In-Ga-Zn oxide (amorphous, 1:1:4 metal atomic ratio), Zn atom (bonded to 3 O and 1 H; to 4 O without the defect; 1.81 Å from the defect) (the lower in shift of 2 such) at an O vacancy holding one H (charge +1; as H on metal; the missing O was bonded to 1 In and 3 Zn; nearest metals Zn at 1.8 Å, Zn at 1.8 Å, Zn at 2.0 Å, In at 2.4 Å and Ga at 3.6 Å) | DFT (r2SCAN) (remark: not checked against measurements; a learned potential made the glass; without the cell's charged background, about 0.2 eV higher per unit of positive charge; with the core hole its sign may differ) | initial-state Zn 1s binding-energy shift (relative to its element's mean in the defect-free film): 0.78 eV | initial-state Zn 1s binding-energy shift (relative to the same atom without the defect): 1.14 eV
reaction in which H2O2 oxidizes the Ge–Si bond of Ge(OSiH3)2(SiH3)-SiH3, a molecular model of SiGe underneath its native oxide, in water, stepwise oxidation mechanism, 3 additional explicit waters, etchant concentration 1 mol/L | PBE0-D3(BJ)/SMD//B3LYP-D4 (remark: this method missed its lab check; the change with temperature is unreliable; ωB97M-V's barriers for Ge and SiGe are far above those from measured etch rates) | log10 of the Eyring rate per bond in s⁻¹ (80 °C, 1 mol/L of etchant): -1.8
zinc interstitial in amorphous TiB2, seeded in the largest open-volume sites and relaxed, site-averaged | PBEsol on r2SCAN geometries (remark: the same calculation in r2SCAN missed its lab check; a learned potential made the glass; the glass settled further at some sites; an estimate, as the glass settled further at some sites; single hops understate the barrier to diffusion) | solution energy at the easiest hop's saddle (against bulk Zn): 2.19 eV
GaN, B-Ga pair (B_{Ga}–Ga_{i}), charge 0, spin 1/2, about Cs symmetry, nucleus: Ga with 4 N at 1.97 to 2.01 Å, 2.5 Å from the atom with the most spin | PBEsol on HSE06 geometries (remark: the isotropic part lacks core polarization) | isotropic ⁶⁹Ga hyperfine coupling a: 63.6 MHz | axial ⁶⁹Ga hyperfine coupling b (A∥ = a + 2b): 5.20 MHz
first intermediate in the aqueous cleavage of the Si-N bond of Si(OH)2F-NHSiH3 (a cluster model of silicon nitride) by F⁻ with NH4⁺, 3 further explicit waters, etchant at 1 mol/L, its parts already together, associative path; at this point: adduct | ωB97M-V/SMD//B3LYP-D4 | Si-N Wiberg bond order (bond to the leaving group): 0.70 | intrinsic atomic orbital charge on the central Si: 1.90 e | intrinsic atomic orbital charge on the leaving N: -1.18 e
conversion of adsorbed Mo((CH3)3CN)2(N(CH3)2)2 into Mo((CH3)3CN)2(CH3NCH2)(N(CH3)2) and an H atom, both adsorbed, on molybdenum (110) precovered by 24.0 B atoms per square nanometre, slab area 1.75 × 10⁻¹⁴ cm² per cell | harmonic transition-state theory on optB88-vdW//rev-vdW-DF2 (remark: the same calculation in rev-vdW-DF2 missed its lab check on clean surfaces' barriers; the search may have missed a lower arrangement of the layer) | log10 of the forward rate constant in s⁻¹ (200 °C): 5.6 | log10 of the forward rate constant in s⁻¹ (300 °C): 7.1 | log10 of the forward rate constant in s⁻¹ (400 °C): 8.1
bare θ-TaN(0001), ending in Ta, O atom (in C6MoO6; bonded to C, and to 3 Ta of the surface; one of 2 alike) of reacted Mo(CO)6 (split into C5MoO5 (on Ta) and CO (on Ta)), areal coverage of 1.12 per square nanometer | RPBE ΔSCF on r2SCAN+rVV10 geometries (remark: not checked against measurements; the surface is metastable, as it has a lower form; other products may be lower) | core-level O 1s binding-energy shift (relative to O bonded to C in gaseous hexacarbonylmolybdenum, after adding the adsorbate-free surface's work function): -2.11 eV
otherwise clean GaAs(001) with the α variant of the centred 4×4 reconstruction, reaction H2(g) + CH3* → H* + CH4(g) (exchange with a surface group; the molecule's H atom bonds to the surface group's C atom, and the rest of the molecule stays on the surface) at a surface Ga atom, H adsorbed on an adjacent As atom, dimer at the centre of its block, A = 1.28 nm² | r2SCAN+rVV10 (remark: not checked against measurements) | adsorption energy before reaction (negative if bound): -0.06 eV | reaction energy (from the separated reactants to the separated products): 0.60 eV | reaction energy (from the separated reactants to the separated products, at the best site found): -0.30 eV | reaction energy (from the separated reactants to the adsorbed products, before desorption): 0.41 eV | desorption energy of the gaseous product: 0.19 eV
α-cristobalite SiO2(101) slab bearing 4.9 NH2 per square nanometer of surface, band of the Hf-N stretch of N bonded to two C and Hf (mixed with the rock of NH2 bonded to Hf and Si; the lower in wavenumber of 2 such; one mode per cell) at the reacting site after the step N-H* + Hf(NEtMe)4 → N-Hf(NEtMe)3* + HNEtMe, computational cell 1.6 nm² in area | r2SCAN+rVV10 (remark: such values missed their lab check in r2SCAN+rVV10; one of several forms of this termination; the product may have lower forms; less sure, as it couples to atoms that were held) | harmonic wavenumber: 520 cm-1
bare Rh(111) surface, surface Rh atom (bonded to H and 9 Rh, and to C of the adsorbate; 0.1 Å above the adsorbate-free surface's top heavy atom) beside the adsorbed product of the step AlMe3 → AlMe2* + Me*, areal coverage of 1.01 per square nanometer | r2SCAN ΔSCF on r2SCAN+rVV10 geometries (remark: its lab check passed, but had no case like this; the product may have lower forms) | core-level Rh 3d5/2 binding energy (from the Fermi level, calibrated to one measured line): 307.06 eV | core-level Rh 3d5/2 binding-energy shift (relative to the substrate's own line): -0.16 eV | initial-state part of the Rh 3d5/2 shift (relative to the substrate's own line): -0.25 eV | final-state (screening) part of the Rh 3d5/2 shift (relative to the substrate's own line): 0.09 eV
intermediate complex in the ligand exchange NbF5 + In(CH3)3 → Nb(CH3)F4 + In(CH3)2F in the gas phase, singlet, with both the reactant and the product bonds | PBE0-D3(BJ)//ωB97X-D3(BJ) (remark: not checked against measurements) | enthalpy at 298 K relative to the separated reactants: -52.6 kJ/mol
MgO [Fm-3m], B on Mg's site next to Li on Mg's site, charge +1, spin 1/2, about Cs symmetry, nucleus: Mg with 6 O at 2.04 to 2.14 Å, 2.14 Å from the atom with the most spin, mean of 2 alike | PBEsol on HSE06 geometries (remark: HSE06, which gave the structure, may spread the hole too far) | quadrupole coupling eQVzz/h of ²⁵Mg: 1.13 MHz | net spin on the atom (in its Voronoi cell): -0.003 electrons
LaF3 (0001), ligand transfer F* + SiFCl3 → Cl* + SiF2Cl2, which hands Cl to a top La atom (originally bonded to 9 F), periodic surface cell, 1.33 nm² in area | r2SCAN+rVV10 (remark: this method missed its lab check on barriers; a lower path may exist; a more strongly bound state lies off this path; other bonds change too) | overall barrier (largest rise from any state to a later one, desorption included): 0.48 eV
monoclinic Ga2O3, Ti-Zn pair (Ti_{Ga}–Zn_{Ga}), charge +1, spin 1/2, on the Ga site with 4 O at a mean 1.84 Å and the Ga site with 6 O at a mean 2.00 Å, about C1 symmetry, nucleus: Ga with 6 O at 1.93 to 2.07 Å, 2.04 Å from the atom with the most spin | PBEsol on HSE06 geometries (remark: the sign means little, as η is near 1) | quadrupole coupling eQVzz/h of ⁶⁹Ga: 9.90 MHz
amorphous In-Ga oxide (In:Ga = 1:2), In atom (bonded to 6 O; 3.93 Å from the defect) at an O vacancy (charge 0; the missing O was bonded to 2 In and 1 Ga; nearest metals In at 1.6 Å, Ga at 1.8 Å, In at 2.7 Å, Ga at 3.0 Å and Ga at 3.3 Å) | LAK on r2SCAN geometries (remark: such values missed their lab check, which had only other elements; a learned potential made the glass) | quadrupole coupling C_Q of ¹¹⁵In: -179 MHz
amorphous Ga-Zn oxide (Ga:Zn = 2:1), O atom (bonded to 3 Ga; 3.05 Å from the defect) at an O vacancy with one H 2.0 Å away (charge -1; as H on metal; the missing O was bonded to 2 Ga and 2 Zn; the metals nearest to the vacant site are Ga at 1.5 Å, Zn at 1.6 Å, Ga at 2.0 Å, Zn at 2.7 Å and Zn at 2.8 Å) | DFT (r2SCAN) (remark: not checked against measurements; a learned potential made the glass; metals trap two of the electrons; without the cell's charged background, about 0.2 eV higher per unit of positive charge; with the core hole its sign may differ) | initial-state O 1s binding-energy shift (relative to its element's mean in the defect-free film): -0.19 eV | initial-state O 1s binding-energy shift (relative to the same atom without the defect): -0.20 eV
In-Ga-Zn oxide (amorphous, 3:1:1 metal atomic ratio), metal atom (of those within 4 Å) whose 1s level changes most at an O vacancy (charge +2) | r2SCAN ΔSCF (remark: not checked against measurements; a learned potential made the glass; without the cell's charged background, about 0.2 eV higher per unit of positive charge; some sites aren't minima in HSE06; some sites include a lasting rearrangement of the glass) | core-level In 3d binding-energy shift (relative to its element's mean in the defect-free film, mean over 23 sites where that is In): 0.49 eV | core-level In 3d binding-energy shift (relative to its element's mean in the defect-free film, lowest of 23 sites where that is In): 0.08 eV | core-level In 3d binding-energy shift (relative to its element's mean in the defect-free film, highest of 23 sites where that is In): 0.94 eV | core-level In 3d binding-energy shift (relative to its element's mean in the defect-free film, mean over the 8 sites where it's bonded to 4 O): 0.71 eV | core-level In 3d binding-energy shift (relative to its element's mean in the defect-free film, mean over the 14 sites where it's bonded to 5 O): 0.34 eV
monoclinic ZrO2 [P21/c, monoclinic], Cd substituting for Zr, charge -1, spin 1/2, about C1 symmetry, nucleus: Zr with 7 O at 1.99 to 2.32 Å, 4.71 Å from the atom with the most spin | hybrid DFT (HSE06) (remark: this charge is never the stable one; the isotropic part is numerically unsure by about 3 MHz; the isotropic part lacks core polarization) | principal ⁹¹Zr hyperfine value (smallest in size): -6.88 MHz | principal ⁹¹Zr hyperfine value (middle in size): -7.02 MHz | principal ⁹¹Zr hyperfine value (largest in size): -10.2 MHz
alpha-SnO, Li interstitial, chemical potentials referenced to the elemental phases | hybrid DFT (HSE06) (remark: an unsure finite-size correction; a lower state may be missing; not checked against measurements) | formation energy with Fermi level in mid gap: 0.11 eV | formation energy with Fermi level at valence band top (charge +1): -0.06 eV
isolated Ru adatom on one Cu layer pseudomorphic with Pt(111) | transition-state theory on RPBE with r2SCAN+rVV10's prefactor (remark: not checked against measurements; the adatom is metastable, as it's lower once it enters or rearranges the surface; it's partly embedded in the top layer; functionals disagree on its spin; the added element's arrangement is assumed; only a scale, as the barrier is under 3 kT) | rate per path of hopping in the easiest direction (25 °C): 2.8e+11 s⁻¹ | rate per path of hopping in the easiest direction (100 °C): 4.6e+11 s⁻¹ | rate per path of hopping in the easiest direction (250 °C): 8.4e+11 s⁻¹ | rate per path of hopping in the easiest direction (400 °C): 1.2e+12 s⁻¹
In-Ga-Zn oxide (amorphous, 2:1:1 metal atomic ratio), In atom (bonded to 6 O; 3.62 Å from the defect) at interstitial H (charge -1; as H on metal; nearest metals In at 1.8 Å, In at 2.1 Å, In at 2.8 Å, Ga at 3.1 Å and In at 3.2 Å) | DFT (r2SCAN) (remark: not checked against measurements; a learned potential made the glass; usually not the lowest form at this charge; without the cell's charged background, about 0.2 eV higher per unit of positive charge; with the core hole its sign may differ) | initial-state In 1s binding-energy shift (relative to its element's mean in the defect-free film): -0.10 eV | initial-state In 1s binding-energy shift (relative to the same atom without the defect): 0.14 eV
GaN(0001) with an overlayer of Al2O3, Ga atom (bonded to 1 O at 1.93 Å and 3 N at 1.93 to 1.95 Å; bonded to the added O; 1.6 Å into the GaN from the interface at the N face (000-1) of GaN) at an N dangling bond (backed by three Ga) with O in place of the N (charge 0; 1.2 Å into the GaN from the interface at the N face (000-1) of GaN) in a stack | HSE06 ΔSCF (remark: atoms' shifts narrowly missed their lab check; one small model of the interface; the glass has partly ordered) | core-level Ga 2p binding-energy shift (relative to the mean line inside the GaN without the defect): 0.46 eV
amorphous In-Zn mixed oxide with a molar In-to-Zn ratio of 1:2, O atom (bonded to 2 In and 2 Zn; 2.71 Å from the defect) at an O vacancy holding two H (charge 0; as two H on metals; the missing O was bonded to 1 In and 3 Zn; nearest metals Zn at 1.9 Å, Zn at 2.0 Å, In at 2.1 Å, Zn at 2.7 Å and Zn at 2.9 Å) | DFT (r2SCAN) (remark: not checked against measurements; a learned potential made the glass; with the core hole its sign may differ) | initial-state O 1s binding-energy shift (relative to its element's mean in the defect-free film): 0.60 eV | initial-state O 1s binding-energy shift (relative to the same atom without the defect): -0.24 eV
argutite (GeO2), Pt substituting for Ge, minimum-energy configuration at every charge state | hybrid DFT (HSE06) (remark: the supercell may bias an open shell's anisotropy; it may have changed its form; not checked against measurements) | change in formation energy at +2% biaxial strain in the (001) plane (charge +1, Fermi level at the valence band top): -83 meV
reaction Ti(C6H6)2* → Ti(cyclo[CCHCHCHCHCH])(C6H6)* + H* on Si-terminated C54-TiSi2(111) precovered with 8.8 Cl per nm², slab area 1.82 × 10⁻¹⁴ cm² per cell | harmonic transition-state theory on optB88-vdW//rev-vdW-DF2 (remark: the same calculation in rev-vdW-DF2 missed its lab check on clean surfaces' barriers; the layer has a lower arrangement that the search missed; the barrier may be far too high, as the path may not begin at the reactant's lowest pose; the surface itself rearranges; the layer rearranges into a higher form than its reference, and a lower one may exist; may include a further rebuilding of the surface; any barrier to entering the layer is left out; only an estimate, as no saddle converged; may be too fast, as any rise to the separated fragments isn't counted) | log10 of the reaction probability per collision from the gas (300 °C, if the layer doesn't block it): -0.2
corundum (Al2O3), Te substituting for O, net spin moment: 1 μB for charge -1, 0 μB for charge -2 | DFT (r2SCAN) (remark: one charge is never the lowest (negative U); such energies were too low in their lab check) | vertical photoionization energy (electron release from charge -2): 1.96 eV | vertical emission energy if radiative (hole capture at charge -2): 5.20 eV
In-Ga-Zn oxide (amorphous, 3:1:2 metal atomic ratio), O atom (bonded to 4 In; 2.69 Å from the defect) at interstitial H (charge -1; as H on metal; nearest metals Zn at 1.7 Å, In at 1.9 Å, In at 2.2 Å, In at 2.8 Å and In at 3.2 Å) | LAK on r2SCAN geometries (remark: such values missed their lab check; a learned potential made the glass; usually not the lowest form at this charge) | quadrupole coupling C_Q of ¹⁷O: 3.37 MHz
Pt diffusion along the (10-12)[1-210] symmetric tilt grain boundary in hcp Ru | DFT (r2SCAN) (remark: this method missed its lab check) | segregation energy from its most stable site in bulk Ru (negative if bound): -0.18 eV
gas-phase GeH4 activation by Pt(CH3)2(CO)2 through oxidative addition to yield PtH(GeH3)(CH3)2(CO)2 | CCSD(T)//ωB97X-D3(BJ) (remark: the same calculation in ωB97M-V missed its lab check on activation energies; its basis overbinds saddles with such heavy atoms, so the barrier is probably too low) | activation enthalpy at 298 K (from separated reactants, singlet path): 75.1 kJ/mol
In-Ga-Zn oxide (amorphous, 4:1:1 metal atomic ratio), O atom (bonded to 2 In and 1 Ga; 2.48 Å from the defect) at an O vacancy (charge +2; the missing O was bonded to 2 In and 1 Ga; nearest metals Ga at 2.2 Å, In at 2.3 Å, In at 2.4 Å, Zn at 3.0 Å and In at 3.0 Å) | LAK on r2SCAN geometries (remark: such values missed their lab check; a learned potential made the glass; includes a lasting rearrangement of the glass) | quadrupole coupling C_Q of ¹⁷O: 4.56 MHz
CH3NHCH2CH2N(CH3)CH3 adsorbed on the Al-terminated Ni2Al3(10-11) surface | optB88-vdW//rev-vdW-DF2 (remark: the same calculation in rev-vdW-DF2 missed its lab check on binding energies) | harmonic free energy of adsorption at 10 Pa (200 °C): -0.36 eV | harmonic free energy of adsorption at 10 Pa (300 °C): -0.05 eV | harmonic free energy of adsorption at 10 Pa (400 °C): 0.26 eV
unmodified AlN (10-10) surface, ordered monolayer of the phosphonic acid C11H26NO3P (R-PO(OH)2 → RPO3H* + H*, R = 11-aminoundecyl, H* on a surface anion) | rev-vdW-DF2 (remark: this kind of calculation missed its lab check; at one density or more, protons moved, so the layer isn't quite the equation's product; at one density or more, the molecules pull a cation off the surface, and may etch it) | packing density with the lowest energy per molecule (out of 2.59, 3.24 and 4.32): 3.24 molecules/nm²